Computed values

crystal & space group & functional & remark & formation energy referenced to the I4/mcm phases of Ta2Co and Ta2Ni [meV per atom] \\
\hline
tetragonal Ta4CoNi & I422 & revPBE & doubtful: it includes the strain energy of another functional's geometry & -4.035 \\